Crystal & Symmetry & System & Method & Result \\
\hline
Cr2Ir2CoNi & P-1 & 2/2 superlattice & r²SCAN & mean interatomic distance between cobalt and its 12 nearest neighbouring atoms 2.549 Å \\
CoNiPt2 & Pmmm & 3/3 superlattice & GGA-PBEsol & mean interatomic distance between cobalt and its 12 nearest neighbouring atoms 2.631 Å \\
CoRhPt4 & Cmme & 2/2 superlattice & r²SCAN & mean interatomic distance between cobalt and its 12 nearest neighbouring atoms 2.690 Å \\
IrFe2Co2Ni & P2 & 1/1 superlattice & GGA-PBEsol & mean interatomic distance between cobalt and its 12 nearest neighbouring atoms 2.513 Å; mean interatomic distance between iron and its 12 nearest neighbouring atoms 2.513 Å \\
TiCoRhSi & Cmmm & 2/2 superlattice & GGA-PBEsol & mean interatomic distance between cobalt and its 12 nearest neighbouring atoms 2.577 Å \\
Co2NiPtCu6 & Pm & - & GGA-PBEsol & mean interatomic distance between cobalt and its 12 nearest neighbouring atoms 2.515 Å \\
W2CoIr & Pmma & 1/1 superlattice & r²SCAN & mean interatomic distance between cobalt and its 12 nearest neighbouring atoms 2.688 Å \\
Fe2CoPdNi4 & Pmma & 2/2 superlattice & GGA-PBEsol & mean interatomic distance between cobalt and its 12 nearest neighbouring atoms 2.481 Å \\